Crystal & Method & O2 dissociation barrier [eV] & O2 dissociative chemisorption energy [eV] & Initial work function before O2 adsorbs [eV] \\
\hline
O2 on O-precovered Re(0001) (θO = 3/8 ML, O adjacent to the pair) & r²SCAN (VASP) & 0.00 & -6.82 & 5.40 \\
O2 on Pt(111), with oxygen at 1/2 ML & BEEF-vdW (VASP) & 1.3 & 0.509 & 6.32 \\